Calculated properties

compound, symmetry, case, theory, remark, electron effective mass [m0], measured
BaPbOS, R3m, "+2% uniaxial strain along [0001], other dimensions held", DFT-PBE, -, 0.30, -
AlGaIn2P4, No. 156, -, DFT-PBE, -, 0.11, -
CdHgTe3Zn, No. 8, -, r²SCAN+rVV10, -, 0.06, -
Mg3S3SeZn, No. 25, "-3% biaxial strain in the (001) plane, other dimensions held", GLLB-SC, -, 0.28, -
trigonal Te, P3121, -2% biaxial strain in the (0001) plane, DFT-r2SCAN, -, 0.08, unstrained Te (P3121): electron mass = 0.08 m_e
LaLuO6Sc2, No. 155, -, DFT-PBEsol, -, 0.66, -
Mg2O5Zn3, No. 44, "+3% biaxial strain in the (010) plane, other dimensions held", DFT-r2SCAN, -, 0.26, -
AlGa5N6, No. 156, -, DFT-PBEsol, -, 0.19, -
lisitsynite (BKO6Si2), -, -1.5% uniaxial strain along [001], DFT-r2SCAN, -, 0.52, -
Mo4Se7Te, Cm, -, r²SCAN+D3(BJ), doubtful, 0.58, -
In2N7Sc4Y, No. 8, -, DFT (LDA), -, 0.36, -
α-Si3N4, P31c, -, DFT-PBE, -, 0.71, "Si3N4 (amorphous): electron mass = 0.5 m_e (film, approximate value)"
HfO8TiZr2, No. 21, -2% biaxial strain in the (001) plane, DFT-PBE, -, 0.81, -
CaCdS8Sn6, No. 111, -, rSCAN, -, 0.51, -
KLiNbO6Ta, No. 146, -, revTPSS, -, 0.85, -
WSSe, P-6m2, -1% biaxial strain in the (0001) plane, LDA+SOC, -, 0.46, -
PbSSeZn, No. 25, -, DFT (LDA), doubtful: the gap is so narrow that the bands may be inverted, 0.32, -
Cs2TiCl6, Fm-3m, -, TPSS, -, 3.09, -
GeO12Si4Zr, No. 5, -, DFT-PBEsol, -, 0.63, -
As2O2PbTe2, No. 166, -, PBE+rVV10L, doubtful, 0.16, -
InAlMgO4, R3m, -, r²SCAN+D3(BJ)-ATM, -, 0.32, -
MoO12W3, No. 47, -, DFT-PBE, doubtful, 0.23, -
Mg2O8Sn3, No. 186, -, DFT-PBE, -, 0.28, -
cubic NaO3Ta, No. 221, +3% biaxial strain in the (001) plane, DFT-r2SCAN, doubtful, 0.44, -
BiCa2O6Ta, No. 87, -, DFT (LDA), -, 0.68, -
LaLuO3, No. 156, -, DFT-PBE, doubtful, 1.33, -
LiAgF2, R-3m, -, DFT-PBE, -, 1.05, -
Al2InN4Sc, No. 156, -1% biaxial strain in the (10-10) plane, rVV10, -, 0.27, -
InAl5N6, R3, -, DFT-PBEsol, -, 0.29, -
defect chalcopyrite Ga2HgSe4, No. 82, +1.5% uniaxial strain along [001], MS2, -, 0.13, -
Ba2O6ScTa, No. 25, -, DFT-PBEsol, doubtful, 0.47, -
CuMnO2, No. 2, "+3% uniaxial strain along [001], other dimensions held", DFT-PBE, doubtful, 1.00, -